{"compound": "RbP5", "space_group": "Pmc21", "method": "r²SCAN+rVV10", "energy separation between the two highest valence bands [eV]": 0.00}